Computed values

We ran r²SCAN on CsYZnO3 (space group Cmcm) and found that its mean Bader basin volume (Cs) is 34.2 Å³, its mean Bader basin volume (Y) is 12.7 Å³, its mean Bader basin volume (Zn) is 10.8 Å³ and its mean Bader basin volume (O) is 17.0 Å³. We ran r²SCAN on Li3Y(BO3)2 (space group P21/c) and found that its electron density of states mass is 0.66 m_e, its effective density of conduction states at 300 K is 1.3e+19 per cm³, its distance to the next conduction band is 0.62 eV, its hole mass is 4.2 m_e, its hole density of states mass is 4.3 m_e and its effective density of valence states at 300 K is 2.3e+20 per cm³. When NiCoSe4 (space group P2/m) is calculated with r2SCAN+rVV10, the states at the Fermi level per eV per atom of its element (Ni 3d) is 0.18, the states at the Fermi level per eV per atom of its element (Co 3d) is 0.37 and the states at the Fermi level per eV per atom of its element (Se 4p) is 0.33. We ran r2SCAN+rVV10 on the 121Sb Mössbauer effect in BiSbAs (space group C2/m) and found that its isomer shift against InSb (Sb) is -2.34 mm/s, its quadrupole coupling (Sb) is -2.78 mm/s, its field gradient Vzz (Sb) is 6.33 ×10²¹ V/m² and its field gradient's asymmetry (Sb) is 0.95. We ran r2SCAN+rVV10 on neodymium bismuth iodide (NdBiI6) (space group C2) and found that its formation energy is -1.06 eV per atom. We ran r²SCAN on the Ba-Pt-Ga compound Ba3PtGa2 (space group C2/c) and found that its resistivity times mean free path along worst axis is 94.4 ×10⁻¹⁶ Ω m². When iridium copper boride (Ir2CuB) (space group Cmcm) is calculated with r²SCAN, the unscreened plasma energy of free electrons is 5.10 eV, the least unscreened plasma energy over polarisations is 3.84 eV, the lowest plasmon is 23.75 eV, the sunlight absorbed by an opaque piece is 42 %, the daylight through a 10 nm film is 23 % and the width of hyperbolic range is 0.00 eV. When the Y-Pd-Au compound Y3Pd2Au (space group P2_1/m) is calculated with r²SCAN, the absorption of a small sphere in water (400 to 700 nm) is 24 μm²/μm³ and the absorption of a small sphere in water (700 to 1350 nm) is 6.7 μm²/μm³. When the Y-Ni-Sn compound Y12Ni6Sn (space group Im-3) is calculated with r²SCAN, the shear modulus is 28.5 GPa, the Young's modulus is 73.9 GPa, the Poisson ratio is 0.30, the density is 5.54 g/cm³, the hydrostatic bulk modulus is 60.5 GPa and the universal anisotropy index is 0.02. When the La-Al compound LaAl12 (space group I4/mmm) is calculated with r²SCAN, the width of hyperbolic range is 0.00 eV and the mean interband ε2 from 800 to 2500 nm is 109. When the Ca-Ni-Ga compound Ca3Ni2Ga4 (space group C2/m) is calculated with r²SCAN, the mean Bader charge (Ca) is 1.36 e, the mean Bader charge (Ni) is -0.72 e and the mean Bader charge (Ga) is -0.66 e. We ran r²SCAN on magnesium palladium antimonide (Mg2Pd8Sb) (space group C2/m) and found that its electrons per atom (filled shells, Pd 4d) is 9.5, its band centre from the Fermi level (filled shells, Pd 4d) is -2.74 eV, its electrons per atom (filled shells, Sb 5s) is 1.6, its band centre from the Fermi level (filled shells, Sb 5s) is -10.23 eV, its electrons per atom (filled shells, Sb 5p) is 3.2 and its band centre from the Fermi level (filled shells, Sb 5p) is -4.66 eV. When NaTiP2O7 (space group P21/c) is calculated with r2SCAN+U, the bulk over shear modulus is 1.96, the longitudinal sound speed is 6.31 km/s, the transverse sound speed is 3.48 km/s, the mean sound speed is 3.88 km/s, the Debye temperature is 502 K and the minimum lattice thermal conductivity is 1.4 W/(m K). We ran r²SCAN on hafnium zirconium palladium phosphide (HfZr2Pd4P4) (space group Pm) and found that its elastic constant (C44) is 75.2 GPa, its elastic constant (C55) is 58.5 GPa, its elastic constant (C66) is 88.7 GPa, its elastic constant (C15) is 0.3 GPa, its elastic constant (C25) is -2.6 GPa and its elastic constant (C35) is 8.4 GPa. We ran r2SCAN+U on manganese protactinium fluoride (Mn2PaF11) (space group C2/c) and found that its formation energy is -3.24 eV per atom. When lithium copper phosphide (LiCu2P2) (space group I4/mmm) is calculated with r²SCAN, the plasma frequency is 4.88 eV, the rms Fermi velocity is 8.35 ×10⁵ m/s, the resistivity times mean free path is 17.3 ×10⁻¹⁶ Ω m², the lowest plasma frequency is 4.83 eV, the highest plasma frequency is 4.98 eV and the resistivity times mean free path along best axis is 16.8 ×10⁻¹⁶ Ω m².